Computed values

[HSE] AlLaSe3 (space group R-3c): volume = 23.7 Å³ per atom